Task: estimate the vdW-DF2 result for PtNiSn₂ intermetallic (P4mm).
Answer: theoretical bandgap 0.00 eV

Q: What does HSE06 hybrid DFT give for Co₃Ni intermetallic (Pmmn) (remark: doubtful: the cells may be in different spin or electronic states, so their differences needn't come from the stated change)?
A: The net magnetic moment μ is 1.56 μ_B/atom.

Q: What does rVV10 give for rock salt SnTe?
A: The compression modulus is 41 GPa.
In the lab, it shows a bulk modulus of 42 GPa (NaCl type, mean cation polyhedral modulus, equals crystal's by symmetry).

Task: estimate the PET-MAD-S 1.6 (machine-learned potential) result for scandium gallium fluoride (ScGa₂F₉) (P3̄m1).
Answer: atomic volume 14.3 Å³/atom

Q: What does r2SCAN+rVV10 give for the (110) surface plane of titanium niobium carbide (Ti₂NbC) (C2/m) (10.3 Å film) (remark: doubtful: it includes the strain energy of another functional's geometry)?
A: The E_surf is 2.61 J/m^2.

Task: estimate the HSE06 hybrid DFT result for In substituting for Al in YAlO3 (Pnma) (25% In).
Answer: theoretical widest band gap in the vicinity of the Fermi level 6.704 eV and theoretical highest occupied to lowest unoccupied eigenvalue gap 6.704 eV

Q: What does r2SCAN meta-GGA give for Ti₂WCu intermetallic (P4/mmm)?
A: The D(E) averaged from about 0.4 eV below to about 0.4 eV above E_F is 0.946 states/eV per atom.

Task: estimate the r2SCAN meta-GGA result for FeCrNa₆Si₂C₂O₁₄ (Pm) (remark: not the ground state).
Answer: crystal density 3.063 g cm⁻³, average nearest-neighbor distance ⟨d_NN⟩ 1.694 Å, unit-cell parameter a 5.154 Å, cell length b 6.533 Å, c 8.856 Å and β (conventional cell) 91.08 degrees

Q: What does r2SCAN meta-GGA give for a neutral V(Ge) center (site 1 of 2) in yttrium germanide (Y₂Ge) (P31m) (27-atom cell, Y-rich)?
A: The ΔE_f is 1.36 eV.

Task: estimate the HISS result for the (010) surface plane of hafnium titanium nitride (HfTi₇N₄) (Imm2) (3.5 Å film) (remark: doubtful: it includes the strain energy of another functional's geometry).
Answer: E_surf 2.57 J/m^2

Task: estimate the r2SCAN meta-GGA result for cesium sodium lithium telluride (Cs₂NaLiTe₂) (P4̄m2).
Answer: single-crystal elastic constant C44 5.34 GPa, Poisson's ratio (Hill) 0.298, isotropic aggregate V_P 2.622 km/s, polycrystalline transverse sound velocity 1.406 km/s and Debye temperature from elastic constants 138.6 K

Task: estimate the HSE06 hybrid DFT result for a neutral Xeᵢ center in lanthanum osmium boride (LaOs₂B₂) (Fddd) (30-atom cell, from the pure elements) (remark: doubtful: it includes the strain energy of another functional's geometry).
Answer: ΔE_f 9.95 eV

Task: estimate the DFT (PBEsol) result for the (110) surface of SrSb2 (P21/m) (12.7 Å film).
Answer: D(E) averaged from about 0.2 eV below to about 0.2 eV above E_F 0.465 states/eV per atom

Q: What does HSE06 hybrid DFT give for a Bi(Se) center in a sheet of ZrSeTe (1 in 12) (remark: doubtful: it includes the strain energy of another functional's geometry)?
A: The substitution energy is 2.66 eV.

Task: estimate the r2SCAN+SOC result for the (100) surface of Mg2Ru2P (P4/mbm) (6.0 Å film).
Answer: work function Φ 3.63 eV

Q: What does DFT (PBEsol) give for RhPdZnAl intermetallic (P4mm) (remark: without LO-TO splitting)?
A: The highest Γ-point phonon frequency is 332 cm⁻¹.

Task: estimate the r2SCAN meta-GGA result for a neutral Vac(V) center (site 1 of 3) in V₅Mn₆Al intermetallic (Immm) (24-atom cell) (remark: doubtful).
Answer: avg. 1NN radial relaxation around the defect (+ outward, − inward) -0.085 Å and maximum host-atom displacement Δr_max 0.105 Å

Task: estimate the DFT-LDA result for the (112̄0) surface plane of vanadium molybdenum chromium nitride (VMo₂CrN₄) (P3m1) (6.9 Å film).
Answer: work function Φ 4.58 eV

Task: estimate the HSE06 hybrid DFT result for the (112̄0) surface plane of cesium potassium hydride (Cs₄KH₅) (R3̄m) (4.3 Å film).
Answer: theoretical min. direct gap 3.148 eV

Task: estimate the HSE06 hybrid DFT result for a Sn(Al) center in WAl₁₂ intermetallic (Im3̄) (1 in 24) (remark: doubtful).
Answer: substitution energy 0.54 eV

Q: What does HSE06 hybrid DFT give for a Bi(Sn) center in kesterite SnCu₂MgSe₄ (1 in 4)?
A: The theoretical widest band gap in the vicinity of the Fermi level is 0.438 eV and the theoretical highest occupied to lowest unoccupied eigenvalue gap is 0.000 eV.

Q: What does r2SCAN meta-GGA give for a Hg(Al) center (site 2 of 2) in D022 Al₃Nb (I4/mmm) (1 in 27)?
A: The substitution energy is 1.38 eV.

Task: estimate the HISS+SOC result for Mg2Cd3STe4 (Cm).
Answer: theoretical bandgap 2.16 eV

Task: estimate the HSE06 hybrid DFT result for In₄P₃As (P3m1).
Answer: theoretical widest band gap in the vicinity of the Fermi level 1.085 eV and theoretical highest occupied to lowest unoccupied eigenvalue gap 1.085 eV

Q: What does PET-MAD-S 1.6+D3(BJ) (machine-learned potential) give for cesium rubidium silver arsenide (CsRb₂Ag₃As₂) (R3̄m)?
A: The Debye temperature from elastic constants is 155.3 K.

Q: What does DFT (PBEsol) give for the (100) surface plane of Nb₅Sn intermetallic (Cmmm) (6.9 Å film)?
A: The E_surf is 2.21 J/m^2.

Q: What does HSE03+SOC give for a neutral Ru-on-La antisite in SrLaRu2Si2 (P4mm) (24-atom cell)?
A: The D(E) averaged from about 0.4 eV below to about 0.4 eV above E_F is 0.568 states/eV per atom.

Task: estimate the AM05 result for Te substituting for I (3-fold site) in SrI2 (Pbca) (1 in 16).
Answer: substitution energy 2.47 eV

Q: What does PET-OMat-S (machine-learned potential) give for a neutral V(Ag) center in TiCoAgAl intermetallic (P4mm) (32-atom cell, from the pure elements)?
A: The ΔE_f is 1.14 eV.

Task: estimate the r2SCAN+SOC result for a Hf(Sc) center in scandium niobium silicide (Sc₂NbSi₂) (P4/mbm) (1 in 12).
Answer: D(E) averaged from about 0.4 eV below to about 0.4 eV above E_F 0.722 states/eV per atom

Task: estimate the r2SCAN meta-GGA result for the (112̄0) surface plane of MgLaCu₂Ga₂ intermetallic (P3̄m1) (8.5 Å film).
Answer: D(E) averaged from about 0.2 eV below to about 0.2 eV above E_F 0.710 states/eV per atom

Q: What does MACE-MPA-0 (machine-learned potential) give for yttrium iridium germanide (YIrGe) (Pnma)?
A: The ΔH_f is -0.95 eV per atom.